Within PBEsol+D3(BJ), a nanosheet of cadmium chloride (space group P-4m2, #115) (4 monolayers) is found to have an electron affinity of 4.46 eV.

The (010) surface of GeSiN2O (space group Cc) (5.6 Å film) was studied in PBE0@PBE, where its electron affinity equals 3.43 eV.

The (110) surface of CaH2 (space group Fm-3m) (11.4 Å film) was studied in DFT-LDA, where its electron affinity equals 2.66 eV.

Within DFT (PBE), the (001) surface plane of scandium aluminate (space group C2/m, #12) (12.8 Å thick film) is found to have an electron affinity of 2.23 eV.

A thin film exposing the (110) face of aluminum arsenide (around 14 Å in thickness) was studied in r2SCAN+D3(BJ), where its electron affinity equals 4.49 eV.

A sheet of MoSTe was studied in revPBE (remark: doubtful), where its electron affinity equals 3.22 eV.

Within HSE06@PBE, a nanosheet of 2H-tungsten ditelluride (3 monolayers) is found to have an electron affinity of 3.41 eV.

The (001) surface plane of silicon (space group C2/m, #12) (11.0-Å-thick slab passivated with hydrogen) was studied in HSE06@PBE, where its electron affinity equals 3.61 eV.

Within HSE06@PBE, a sheet of SnHfO3 (space group R-3) (2 layers) is found to have an electron affinity of 2.15 eV.

Within PBE0@PBE, the (10-11) surface plane of BaCd₂P₂ (space group P-3m1, #164) (3.4 Å thick film) is found to have an electron affinity of 2.15 eV.

The (0001) surface plane of ilmenite-type magnesium metasilicate (13.7 Å thick film) was studied in revTPSS, where its electron affinity equals 0.77 eV.

In experiments on SnS (Pnma), the electron affinity is 3.65 eV (single crystal, 300 K, XPS and IPES). Within DFT (PBE), the (010) surface plane of α-tin monosulfide (4.0 Å thick film) is found to have an electron affinity of 3.81 eV.

A sheet of Hf3Se5S was studied in HSE06 hybrid DFT, where its electron affinity equals 4.80 eV.

Within DFT (PBEsol), the (11-20) surface of Ga3AlP3As (space group R3m) (9.7 Å film) is found to have an electron affinity of 4.51 eV.

Within DFT-LDA, a nanosheet of ordered GaSe₀.₅S₀.₅ (space group P-3m1, #164) (4 monolayers) is found to have an electron affinity of 4.27 eV.

Within HSE06@PBE, the (100) surface plane of In₃P₂As (space group I-4m2, #119) (8.4 Å thick film) is found to have an electron affinity of 3.72 eV.

Within DFT (PBE), the (001) surface plane of scheelite calcium tungstate (8.6 Å thick film) is found to have an electron affinity of 3.66 eV.

Within DFT (PBE), the (10-10) surface of PtTe2 (space group P-3m1) (3.5 Å film) is found to have an electron affinity of 3.90 eV.

A nanosheet of rucklidgeite (PbBi₂Te₄) (1 monolayer) was studied in HSE06 hybrid DFT, where its electron affinity equals 4.29 eV.

The (100) surface plane of ordered Sn₀.₅Si₀.₅O₂ (space group I-4, #82) (5.3 Å thick film) was studied in HSE06 hybrid DFT, where its electron affinity equals 4.79 eV.

Within DFT-LDA, a nanosheet of HfZr₂Se₆ (space group R-3, #148) (1 monolayer) is found to have an electron affinity of 5.37 eV.

Within HSE06@PBE, a sheet of Janus SnSSe (space group P3m1) (1 layer) (remark: doubtful) is found to have an electron affinity of 5.17 eV.

The (100) surface plane of ordered Mg₀.₂Zn₀.₈S (space group I-4, #82) (17.1 Å thick film) was studied in PBEsol+D3, where its electron affinity equals 4.23 eV.

Within RPBE, the (001) surface plane of ordered ScTa₀.₅Nb₀.₅O₄ (space group Immm, #71) (10.3 Å thick film) is found to have an electron affinity of 4.74 eV.

Within DFT-LDA, the (11-20) surface plane of barium carbonate (space group R3m, #160) (5.4 Å thick film) is found to have an electron affinity of 1.54 eV.

Within rSCAN, the (010) surface of Hg2ZnTe3 (space group Imm2) (13.8 Å film) is found to have an electron affinity of 4.33 eV.

The (110) surface plane of Cs₂YAgF₆ (space group Fm-3m, #225) (13.3 Å thick film) was studied in HSE06+D3(BJ), where its electron affinity equals 2.58 eV.

The (11-20) surface plane of In₂AlNSb₂ (space group P3m1, #156) (6.2 Å thick film) was studied in optB88-vdW, where its electron affinity equals 4.61 eV.

The (10-10) surface plane of SnSi₅C₆ (space group P31m, #157) (4.8 Å thick film) was studied in DFT (PBE), where its electron affinity equals 5.12 eV.

Within PBE+D3(BJ), a nanosheet of gallium(II) sulfide (space group R-3m, #166) (2 monolayers) is found to have an electron affinity of 3.83 eV.

The (001) surface plane of ordered Ge₀.₅Si₀.₅O₂ (space group P2/c, #13) (4.7 Å thick film) was studied in HSE06@PBE, where its electron affinity equals 3.21 eV.

A nanosheet of ordered In₀.₅Ga₀.₅Se (space group R3m, #160) (1 monolayer) was studied in PBE+D3(BJ) (remark: doubtful), where its electron affinity equals 4.24 eV.